Crystal  Symmetry  Case  Functional  Remark  Result
scandium indium selenide (ScInSe<sub>2</sub>)  #160  -  r2SCAN meta-GGA  -  a-axis lattice constant 3.899 Å; lattice parameter c 23.31 Å
Pd<sub>2</sub>CuSn intermetallic  #123  Pb at the Sn position (Pb<sub>Sn</sub>), x_Pb = 25%  BLYP  -  electronic density of states near the Fermi level (within about 0.4 eV) 0.408 states/eV per atom
SnPb2CdTe4  P2/m  -  HSE06 hybrid DFT  -  computed band gap E<sub>g</sub> 0.00 eV
CaPdCd intermetallic  #62  neutral Ca vacancy (V<sub>Ca</sub>), 24-atom supercell, referenced to the pure elements  PET-OMAD-S (machine-learned potential)  -  formation energy E<sub>f</sub> 2.74 eV
W<sub>2</sub>MoGe<sub>2</sub>Si<sub>4</sub>  #107  (110) surface plane, 6.9 Å thick film  r2SCAN+SOC  doubtful: it includes the strain energy of another functional's geometry  surface energy 2.15 J/m²
SnZnSSe  #156  isolated sheet, layer number N = 1  GLLB-SC  -  hole effective mass (harmonic mean over directions) 2.138 m0
manganese cobalt telluride (Mn<sub>3</sub>Co<sub>2</sub>Te<sub>6</sub>)  #148  -  GGA-PBEsol  -  elastic tensor component C<sub>13</sub> 49.63 GPa; elastic tensor component C<sub>33</sub> 111.7 GPa; elastic tensor component C<sub>44</sub> 48.24 GPa; highest zone-center phonon frequency of the computed cell 214.7 cm^-1; max. atomic spin moment m<sub>s</sub> 3.224 Bohr magnetons; energy of mixing ΔE<sub>mix</sub> (reference states: Co<sub>5</sub>Te<sub>6</sub> and Mn<sub>5</sub>Te<sub>6</sub>, both in space group R-3) 13.10 meV atom⁻¹
Sr5InGa5  P-6m2  -  OFR2  -  electronic density of states near the Fermi level (within about 0.4 eV) 0.546 states/eV per atom
barium mercury tin sulfide (BaHgSnS<sub>4</sub>)  #40  K at the Ba position (K<sub>Ba</sub>), on 1 of 4 sublattice sites  OFR2  doubtful: it includes the strain energy of another functional's geometry  energy of substitution 3.65 eV
scandium indium nitride (Sc<sub>3</sub>InN<sub>4</sub>)  #59  (001) surface plane, 12.7 Å thick film  r2SCAN+D3(BJ)-ATM+SOC  -  surface energy 2.17 J/m²
MgAu5Al  P4/mmm  neutral Mg vacancy, 28-atom cell  r2SCAN meta-GGA  -  electronic density of states near the Fermi level (within about 0.4 eV) 0.298 states/eV per atom
Na<sub>2</sub>AgAsS<sub>4</sub>  #31  -  r2SCAN meta-GGA  -  absorption edge at α = 10 μm⁻¹ 2.408 eV; 589 nm refractive index 2.602; 193 nm refractive index 2.147; 193 nm extinction coefficient 0.759
MgNi2O5  C2221  neutral O vacancy (next to 2 Mg and 2 Ni), 32-atom cell, from the pure elements  r2SCAN meta-GGA  -  formation energy E<sub>f</sub> 3.25 eV
TiMo7  R-3m  neutral Ti vacancy, 32-atom cell, Ti-rich  BEEF-vdW  doubtful: it includes the strain energy of another functional's geometry  formation energy E<sub>f</sub> 3.83 eV
hafnium vanadium platinum nitride (Hf<sub>2</sub>VPtN)  #123  neutral Hf-on-vanadium antisite (Hf<sub>V</sub>), 30-atom host supercell  GGA-PBEsol  -  electronic density of states near the Fermi level (within about 0.4 eV) 0.649 states/eV per atom; spin polarization around the Fermi energy -7.89 %; total magnetic moment per cell 0.581 Bohr magnetons; max. atomic spin moment m<sub>s</sub> 0.910 Bohr magnetons
Pt<sub>5</sub>Pd<sub>7</sub> intermetallic  #8  Ni at the Pd position (Ni<sub>Pd</sub>) (site 4 of 7), on 1 of 21 sublattice sites  r2SCAN meta-GGA  -  a-axis lattice constant 11.76 Å; unit-cell edge length b 3.913 Å; lattice parameter c 8.738 Å; average nearest-neighbor distance at the 12-coordinate dopant site 2.731 Å; volumetric strain based on volume per atom -0.320 %